Computed values

TiWSi4 (F222, no. 22) was studied in PBEsol, where its ΔHf equals -0.5 eV/atom. Within PET-MAD-S 1.6 (machine-learned potential), Pd9AlIn2 (Immm) (+2.4% biaxial strain in the (001) plane) is found to have a ΔE vs. the undeformed cell of 8.661 meV/atom and a direction-averaged in-plane stress σip (positive for tension) of 3.449 GPa. Within r2SCAN, Ti3TaSi2 (Cmmm, no. 65) is found to have a ΔHf of -0.5 eV/atom. Within r2SCAN, pyrite-type GeN2 (Pa-3) (at 5 GPa) is found to have a volume of 8 Å³ per atom. Hf2PtNiGe2 (P-4m2, no. 115) was studied in N12-SX, where its calculated band gap equals 0.5 eV. Ag2InGaTe4 (I-4, no. 82) was studied in r2SCAN, where its frequency of the lowest Γ-point optical mode (negative values denote imaginary frequencies) equals 29.51 1/cm. Ag2CdSiS4 (Pmn21, no. 31) (+1.2% biaxial strain in the (010) plane) was studied in r2SCAN+D3(BJ)+SOC, where its volume equals 22 Å³ per atom. TaVPt6 (Cmmm, no. 65) was studied in r2SCAN, where its longest Pt–X distance (X = first-shell neighbor) equals 2.797 Å. Within PBEsol, Zn4SSeTe2 (Cm, no. 8) (-3% uniaxial strain along [010]) is found to have a frequency of the lowest Γ-point optical mode (negative values denote imaginary frequencies) of 44.65 1/cm. Within r2SCAN+D4, CuMg2AlS4 (I-4, no. 82) (remark: doubtful) is found to have a hole effective mass mh* harmonically averaged over directions of 1.823 m₀. Within LDA+SOC, ZrTiSe3Te (P3m1) is found to have a mean density of states in a window of roughly ±0.2 eV centred on EF of 0.289 states/eV per atom. Sr2CuAl (R3m, no. 160) was studied in HSE06, where its ΔHf equals -0.1 eV/atom. Within r2SCAN+rVV10, Ta2NiIrPt2Zn2 (C222, no. 21) (-1.6% biaxial strain in the (001) plane) is found to have a mean density of states in a window of roughly ±0.2 eV centred on EF of 0.562 states/eV per atom, a ΔE vs. the undeformed cell of 9.819 meV/atom and a direction-averaged in-plane stress σip (positive for tension) of -6.948 GPa. TlCoCl3 (P63/mmc, no. 194) (-1.6% biaxial strain in the (10-10) plane) was studied in PET-OMat-S (machine-learned potential), where its volume equals 25 Å³ per atom. Within PBE0+SOC, BeCd2ZnTe4 (R3m, no. 160) is found to have a calculated band gap of 2.2 eV. BeHg2Se3 (Cmc21, no. 36) was studied in HSE06, where its ΔHf equals -0.5 eV/atom. Mg3Ir2RuIn3 (P-62m) was studied in PBEsol, where its bulk modulus K equals 120 GPa. CaMg3Bi2N6 (P1, no. 1) was studied in vdW-DF3-opt1, where its volume equals 15 Å³ per atom. Within HSE06, CuAuZnGeSe4 (I-4, no. 82) is found to have a ΔHf of -0.4 eV/atom. Al2Si2O7 (C2/m) was studied in r2SCAN, where its static k value equals 12. WMoO6 (R3m) (+2% uniaxial strain along [0001]) was studied in PBEsol (remark: without LO-TO splitting), where its top zone-centre optical mode equals 1034 1/cm. Within PET-OMAD-S (machine-learned potential), Zr5MoC2N4 (P-6m2, no. 187) is found to have a ΔHf of -1.3 eV/atom. Within PBEsol, HfNb2N (P4/nmm, no. 129) (+3% biaxial strain in the (001) plane) is found to have a ΔE vs. the undeformed cell of 23.81 meV/atom and a direction-averaged in-plane stress σip (positive for tension) of 8.324 GPa. TaSn (P6/mmm, no. 191) was studied in HSE06, where its mean density of states in a window of roughly ±0.2 eV centred on EF equals 0.459 states/eV per atom.